Calculated properties

BaZn2Si2 (space group I4/mmm, No. 139), r2SCAN-optimized geometry by PBEsol + Boltzmann transport with a constant mean free path (remark: the same calculation in r2SCAN missed its lab check) => apparent Hall density at T = 295 K based on the magnitude of the average RH 1.06 ×10²² cm⁻³, Hall mobility at 295 K divided by the mean free path in nm 2.22 cm²/Vs
bare W(110) versus amorphous Si3N4 with 4.3 NH2 and 4.3 NH per nm², initial uptake of dimethylbis(methylcyclopentadienyl)hafnium after the inhibitor aniline (100 Pa; a full layer wherever it stays), precursor at 10 Pa by transition-state theory on r2SCAN+rVV10 (no better than guessing on published processes) (remark: this method missed its lab check on sticking probabilities; first steps on ideal surfaces, not a film's selectivity; one patch of a glass that a learned potential made; the slab has a lower form; this approach missed its lab check on selectivity; uptake on W(110) is rough) => base-10 logarithm of the uptake rate on W(110) relative to Si3N4 at 150 °C 7.9, base-10 logarithm of the uptake rate on W(110) relative to Si3N4 at 250 °C 6.4, base-10 logarithm of the uptake rate on W(110) relative to Si3N4 at 350 °C 5.4
a free-standing (001) film of 10 cation layers cut from α-PbO2-type (Pbcn) TiO2, indexed on a 4.5 × 5.5 × 4.9 Å cell, bare by one-shot HSE06 on r2SCAN+rVV10 orbitals and geometries (remark: not checked against measurements; one-shot gaps come out too wide in this compound; the k-mesh can miss a band edge) => bulk-referenced electron affinity (average of the two surfaces) 3.52 eV
surface reaction SiICH3(ad) → CH3(ad) + SiI(ad) on Si-terminated MoSi2(10-11) (hexagonal phase) by RPBE//rev-vdW-DF2 => forward activation barrier from the adsorbed reactant 1.18 eV
a shorted capacitor of wurtzite GaN (0001) between Zr(0001) electrodes, 8 cation planes thick, hcp Zr strained to fit the film, single domain, planes counted from the interface that the polarization points away from by r2SCAN+rVV10 (remark: not checked against measurements; an electrode reconstructed; an interface reacted) => polar cation–anion offset (out of plane, cation plane no. 1) 3.47 Å, polar cation–anion offset (out of plane, cation plane no. 2) 0.65 Å, polar cation–anion offset (out of plane, cation plane no. 3) 0.66 Å, polar cation–anion offset (out of plane, cation plane no. 4) 0.65 Å, polar cation–anion offset (out of plane, cation plane no. 5) 0.66 Å, polar cation–anion offset (out of plane, cation plane no. 6) 0.65 Å
amorphous In-Zn oxide (In:Zn = 1:1), O atom (of those within 4 Å) whose 1s level changes most at an O vacancy holding one H (charge +1) by HSE06 ΔSCF on r2SCAN geometries (remark: not checked against measurements; a learned potential made the glass; some sites include a lasting rearrangement of the glass) => 1σ spread of the O 1s core-level binding-energy shift over 12 sites 0.27 eV
Si(100)-(2×1), with one H on each dimer atom, band of the antisymmetric deformation of CH3 bonded to N (mixed with the antisymmetric deformation of CH3 bonded to C; 6 modes per cell) at the reacting site after the step Si-H* + Hf(NEtMe)4 → Si-Hf(NEtMe)3* + HNEtMe, 1.2 nm² cell by r2SCAN+rVV10 (remark: not checked against measurements; this method's intensities are noisy on Si and Ge, and weak ones by twofold or more; the product may have lower forms) => IR intensity per cell with the field normal to the surface 17 km/mol
stack of α-In2Se3 (fourfold side down), α-In2Se3 (fourfold side down) and α-In2Se3 (fourfold side up) (bottom to top) in AbBcA CaAbC BaCcB stacking, atomic planes listed from the bottom, A/B/C for anions and a/b/c for cations by HSE06-D3(BJ) on r2SCAN+rVV10 geometries (remark: not checked against measurements; rough, as the gap is nearly or fully closed) => change in electrostatic potential from the bottom vacuum to the top vacuum -1389.5 mV, vertical electric polarisation P_2D (upwards taken as positive) -12.303 pC/m
model SiOCH: methylated a-SiO2, 2.8 Si-CH3 nm⁻², 1.4 OH nm⁻², MoO2Cl2 adsorbed on a full inhibitor layer of butylphosphonic acid (bound by BuPO3H2 + OH* → PC4H10O3* + H2O; 0.7 per nm²), supercell area of 1.45 nm² by r2SCAN+rVV10 (remark: not checked against measurements; one patch of a glass that a learned potential made; the slab may have a lower form) => adsorption energy for molecular (undissociated) adsorption, negative if favourable -0.92 eV
non-polar orthorhombic (Pbcn) HfO2 with Ce on 6.25% of the cation sites, clamped to the polar phase's (001) plane at -2% biaxial strain, in its own lowest orientation, one quasi-random Hf30Ce2O64 cell by DFT (LDA) (remark: not checked against measurements) => smallest pseudocubic lattice constant 4.906 Å, intermediate pseudocubic lattice parameter 5.096 Å, max(apc, bpc, cpc) 5.640 Å
gas-phase reaction e + AlH3(AsH3) → AlH2(AsH3) + H⁺ + 2e by PBE0-D3(BJ)//ωB97X-D3(BJ) (remark: not checked against measurements) => minimum energy thermochemically required for the reaction at 0 K 17.01 eV
a-InGaZnO4 (cooling rate 270 K/ps), O atom (bonded to 1 In, 1 Ga and 1 Zn; 3.73 Å from the defect) at interstitial H (charge -1; as a hydroxyl; nearest metals Zn at 2.5 Å, In at 2.5 Å, In at 2.7 Å, Zn at 2.7 Å and Zn at 2.8 Å) by HSE06 on r2SCAN geometries (remark: such values missed their lab check; a learned potential made the glass; the structure isn't a minimum in HSE06; it may ionize in a larger cell; metals trap two of the electrons, and in HSE06 such forms are almost never as stable as charge +1; includes a lasting rearrangement of the glass) => ¹⁷O QCC (C_Q) 4.87 MHz